Simulation summary

formula, space group, case, method, remark, result
monoclinic palladium iridium oxide (PdIrO4), P2/m, (1 0 -1)-oriented surface, RPBE, -, O adsorption energy (RPBE) 2.68 eV; Cl adsorption energy (RPBE) 0.55 eV; difference in energy of adsorption (O minus Cl) at the GGA-RPBE level 2.13 eV
orthorhombic sodium rhodium oxide (NaRh3O6), Cmcm, (0 0 1)-oriented surface, RPBE, relaxed again to a volume 9% larger than its try's, O adsorption energy (RPBE) 3.31 eV
tetragonal nickel aluminum phosphide (Ni29Al5P5), P4mm, (0 0 1)-oriented surface, RPBE, -, O adsorption energy (RPBE) 0.30 eV; N adsorption energy (RPBE) -0.20 eV; difference in energy of adsorption (N minus O) at the GGA-RPBE level -0.50 eV
monoclinic CsRbAg2PdTe3, P2_1/m, (0 0 1)-oriented surface, RPBE, relaxed again to a c axis 7% longer than its try's, O adsorption energy (RPBE) 1.47 eV
tetragonal intermetallic Ta3Au4, I4/mmm, (0 0 1)-oriented surface, RPBE, -, O adsorption energy (RPBE) 1.78 eV
PdAu, I41/amd, "(112) surface, slab: large", RPBE, -, O adsorption energy (RPBE) 2.06 eV; RPBE E_ad(OH) 1.02 eV; O adsorption energy minus OH adsorption energy (RPBE) 1.04 eV
tetragonal intermetallic Fe2Ga, P4/mmm, (1 1 3)-oriented surface, RPBE, -, O adsorption energy (RPBE) -0.34 eV
monoclinic tin molybdenum oxide (SnMoO2), C2/m, (0 0 1)-oriented surface, RPBE, -, O adsorption energy (RPBE) 0.44 eV; RPBE E_ad(CO) -0.01 eV; O adsorption energy minus CO adsorption energy (RPBE) 0.46 eV
Au2Al3Pb, P-3m1, "(0001) surface, slab: large", RPBE, -, O adsorption energy (RPBE) 1.05 eV
tetragonal samarium platinum germanide (SmPt3Ge), P4mm, (0 0 1)-oriented surface, RPBE, -, O adsorption energy (RPBE) -0.29 eV; RPBE E_ad(CO) -1.44 eV; O adsorption energy minus CO adsorption energy (RPBE) 1.15 eV
cubic sodium copper titanium oxide (NaCu3Ti4O12), Im-3, "(1 0 0)-oriented surface, slab: large", RPBE, -, O adsorption energy (RPBE) 2.56 eV; RPBE E_ad(OOH) 3.86 eV; O adsorption energy minus OOH adsorption energy (RPBE) -1.30 eV
orthorhombic intermetallic YPd4Cu6Au2, Immm, (0 0 1)-oriented surface, RPBE, -, O adsorption energy (RPBE) 0.70 eV; RPBE E_ad(CO) -0.91 eV; O adsorption energy minus CO adsorption energy (RPBE) 1.61 eV
WRu2Os, Pmmn, -, RPBE, −0.80 eV on another face, O adsorption energy (RPBE) -0.57 eV
LiCo2O4 spinel, -, (1 0 0)-oriented surface, RPBE, -, O adsorption energy (RPBE) 2.55 eV; Cl adsorption energy (RPBE) 0.06 eV; difference in energy of adsorption (O minus Cl) at the GGA-RPBE level 2.49 eV
orthorhombic intermetallic MnPd4In, Cmcm, (0 1 0)-oriented surface, RPBE, -, O adsorption energy (RPBE) 0.79 eV; RPBE E_ad(CO) -0.86 eV; O adsorption energy minus CO adsorption energy (RPBE) 1.65 eV
nickelphosphide (Ni3P), -, (1 1 0)-oriented surface, RPBE, -, O adsorption energy (RPBE) 1.00 eV; C adsorption energy (RPBE) 2.94 eV; difference in energy of adsorption (C minus O) at the GGA-RPBE level 1.94 eV